Simulation summary

- trigonal ordered In0.25Ga0.75Se (P3m1), -2% biaxial strain in the (0001) plane: PBE+D3(BJ) volume per atom 24.9 Å³ per atom
- rhombohedral ordered W0.5Mo0.5B2 (R-3m), +1.5% biaxial strain in the (10-10) plane, other dimensions held: PBEsol density of states within about 0.4 eV of the Fermi energy 0.295 states/eV per atom, strain energy per atom 9.740 meV/atom, mean biaxial stress (tension positive) 11.84 GPa